r2SCAN predicts that Pd6InSb in P-6m2 has a B_0 of 163 GPa. HSE06 gives HNaS4 in P-1 a theoretical band gap of 1.8 eV. r2SCAN shifted to the HSE06 gap gives yttrium sulfofluoride (YSF) in P63/mmc an optical absorption edge at 1 μm⁻¹ (direct transitions only) of 4.36 eV, a theoretical absorption onset energy minus bandgap of 0.79 eV, an optical absorption edge at 10 μm⁻¹ (direct transitions only) of 4.45 eV, a direct-transition absorption coefficient α(589 nm) of 0.00 per μm and a limiting efficiency of a 0.5-micrometre-thick solar cell based on the direct absorption spectrum of 0.0 %. r2SCAN gives Ca3Mg4Sn4 in Immm a ⟨ε_2^inter⟩ (800–2500 nm) of 4.8. r2SCAN gives Sc5Ru3 in P4/mmm a Drude plasma energy ħΩ_p of 3.54 eV, a Fermi velocity v_F (rms) of 4.39 ×10⁵ m/s, a figure of merit ρ_0λ of 18.5 ×10⁻¹⁶ Ω m², a lowest plasma frequency ω_p of 3.38 eV, a ħω_p (max) of 3.84 eV and a product of resistivity and electron mean free path along the most favourable axis of 15.8 ×10⁻¹⁶ Ω m². r2SCAN predicts that HfZr5Al2 in Pbam has a 400–700 nm absorption cross section per volume of a sphere in water in the small-particle limit of 13 μm²/μm³ and a 700–1350 nm absorption cross section per volume of a sphere in water in the small-particle limit of 4.2 μm²/μm³. r2SCAN+rVV10 gives ordered Cs0.5Rb0.5TlCl2 in P2/m an electron effective mass m* of 0.52 mₑ. r2SCAN+U predicts that chromium orthophosphate (CrPO4) in Pnma has a stiffness matrix element C44 of 106 GPa, a stiffness matrix element C55 of 66.9 GPa and a stiffness matrix element C66 of 114 GPa. r2SCAN+rVV10 predicts that C10H10Br2Cu2N2 in P-1 has a stiffness matrix element C45 of -1.0 GPa, a stiffness matrix element C46 of -3.5 GPa and a stiffness matrix element C56 of 2.7 GPa. r2SCAN+rVV10 gives As4Ba2Sn2Sr in C2/m a volume of 31 Å3/atom. HSE06 gives NaP5 in Pnma a theoretical smallest direct gap of 2.07 eV and a bandgap calculated with spin–orbit coupling (SOC) of 2.06 eV. r2SCAN+U shifted to the HSE06 gap gives Cl4RbU in C2/c an optical absorption edge at 10 μm⁻¹ (direct transitions only) of 0.89 eV and a limiting efficiency of a 0.5-micrometre-thick solar cell based on the direct absorption spectrum of 27.2 %.